Simulation summary

Q: What does HSE06 ΔSCF on r2SCAN geometries give for a complex of Al incorporated on the Ga sublattice and Hf incorporated on the In sublattice in ZnGaInO₄ in P2/m (Ga and Zn ordered in rows, charge +1, on the In site with 6 O at 2.17 to 2.23 Å, atom: Hf with 7 O at 2.07 to 2.34 Å, part of the defect) (remark: such values missed their lab check, which had only other elements; the frozen core may make Hf's shifts 10 to 20% too large)?
A: The Hf 4f BE shift referenced to the hafnium-on-gallium defect with charge +1 is 0.37 eV.